Computed values

r2SCAN+rVV10//rev-vdW-DF2 gives the elementary step RuF₄* + * → RuF₃* + F* on Ru(0001) (remark: this method puts whole depositions too far uphill) a reaction energy with each species adsorbed separately of -0.37 eV.